DFT results

Formula & System & Functional & Remark & Result \\
\hline
dried amorphous SiO$_{2}$ surface exposing strained Si sites (free OH density 1.4 nm⁻²) & reaction MoCl5 → MoCl4* + Cl* at a full inhibitor layer of (dimethylamino)trimethylsilane (bound by SiMe3(NMe2) → SiC3H9* + C2H6N*; 0.7 per nm²), 1.45 nm² periodic slab model & HSE06-D3(BJ)//r2SCAN+rVV10 & not checked against measurements; one patch of a glass that a learned potential made; the slab has a lower form & transition-state energy (relative to the separated reactants) 0.07 eV; activation barrier (from the adsorbed state) 1.06 eV; reaction energy (from the separated reactants to the adsorbed products) -1.55 eV \\
clean (0001) surface of ruthenium & reaction Ru(acac)2(CO)2 → C12H13O6Ru* + H* (by C-H scission; Ru(acac)2(CO)2 = bis(acetylacetonato)dicarbonylruthenium), 1.57 nm² periodic slab model & RPBE//r2SCAN+rVV10 & r2SCAN+rVV10 missed its lab check on barriers & transition-state energy (relative to the separated reactants) 0.77 eV \\